{"formula": "otherwise H-passivated Si(001)-2×1 surface", "case": "reaction GeH3Cl(g) → GeH3* + Cl* (dissociative adsorption) at neighbouring atoms of two dimers in one row (bare Si and bare Si), 2.36 nm² cell", "xc": "RPBE//r2SCAN+rVV10", "remark": "r2SCAN+rVV10 missed its lab check on barriers", "activation barrier (from the adsorbed state) [eV]": 0.16, "transition-state energy (relative to the separated reactants) [eV]": 0.24, "reverse barrier [eV]": 2.59, "overall barrier (largest rise from any state to a later one) [eV]": 0.24}
{"formula": "reaction Rh(EtCp)* → Rh* + (EtCp)* on Rh(100)", "xc": "harmonic transition-state theory on RPBE//rev-vdW-DF2", "remark": "DFT didn't follow the whole path", "log10 of the forward rate constant in s⁻¹ (200 °C)": -5.1, "log10 of the forward rate constant in s⁻¹ (300 °C)": -2.1, "log10 of the forward rate constant in s⁻¹ (400 °C)": 0.0, "log10 of the backward rate constant in s⁻¹ (300 °C, per site at unit coverages)": -0.6}
{"formula": "A-type La₂O₃", "case": "N-N pair (NO–NO), charge +1, spin 1/2, on the O site with 6 La at a mean 2.73 Å and the O site with 4 La at a mean 2.39 Å, about Cs symmetry, nucleus: N with 1 N at 1.36 Å and 3 La at 2.34 to 2.50 Å, part of the defect, 1.36 Å from the atom with the most spin", "xc": "HSE", "remark": "this charge is never the stable one", "isotropic ¹⁴N hyperfine coupling a [MHz]": 9.04, "axial ¹⁴N hyperfine coupling b (A∥ = a + 2b) [MHz]": 18.6, "quadrupole coupling eQVzz/h of ¹⁴N [MHz]": -4.06, "field-gradient asymmetry η": 0.40, "net spin on the atom (in its Voronoi cell) [electrons]": 0.390, "net s spin on the atom (in its PAW sphere) [electrons]": 0.008}
{"formula": "amorphous SiO2 with 2.1 OSiMe3 and 2.1 OH per nm²", "case": "etch step (*O)3Si(OSi(CH3)3) + HF(g) + NH3(g) → (*O)2SiF(OSi(CH3)3) + *OH + NH3(g) (HF breaking the Si-O back bond, with NH3 as the proton's relay), at the Si that starts bonded to O at 1.59, O at 1.61, O at 1.65 and O at 1.65 Å, whose 1.61 Å bond breaks, 1.45 nm² cell", "xc": "r2SCAN+rVV10", "remark": "one patch of a glass that a learned potential made; one site of one small amorphous model", "zero-point correction to the activation barrier (from the adsorbed state) [eV]": 0.00, "zero-point correction to the transition-state energy (relative to the separated reactants) [eV]": 0.16, "zero-point correction to the co-adsorption energy of both molecules before reaction [eV]": 0.15, "zero-point correction to the reaction energy (from the separated reactants to the separated products) [eV]": 0.09}